r²SCAN gives 2-MnP4 a highest LO frequency of the IR-active modes of 534 1/cm.
r2SCAN and r2SCAN+rVV10 gives CaLaAgTe3 (space group P2_1/m) a highest LO frequency of the IR-active modes of 214 1/cm.
r2SCAN+U and PBEsol+U gives Cu2FeSn3S8 (space group R-3m) a highest LO frequency of the IR-active modes of 358 1/cm.
r2SCAN+U and HSE06 predicts that alpha-NaMnO2 (space group C2/m) has a highest LO frequency of the IR-active modes of 729 1/cm.
r2SCAN and r2SCAN+rVV10 gives rhombohedral ZnIn2S4 (space group R3m) a highest LO frequency of the IR-active modes of 384 1/cm.
r²SCAN predicts that Ba2ScTaS6 (space group P2_1/c) has a highest LO frequency of the IR-active modes of 390 1/cm.
r²SCAN gives (NH4)2In2B2P4O16(OH)2 (space group P-1) a highest LO frequency of the IR-active modes of 3623 1/cm.
r2SCAN+U+rVV10 and HSE06 predicts that Mn3VSe4 (space group P-43m) has a highest LO frequency of the IR-active modes of 285 1/cm.
r²SCAN predicts that Al2CO (space group R-3m) has a highest LO frequency of the IR-active modes of 931 1/cm.
r2SCAN and r2SCAN+rVV10 predicts that Cs2LiScCl6 (space group R-3m) has a highest LO frequency of the IR-active modes of 366 1/cm.
r²SCAN predicts that SrGaSbO (space group P6_3mc) has a highest LO frequency of the IR-active modes of 619 1/cm.
r2SCAN and r2SCAN+rVV10 predicts that TlGeI3 (space group Pnma) has a highest LO frequency of the IR-active modes of 171 1/cm.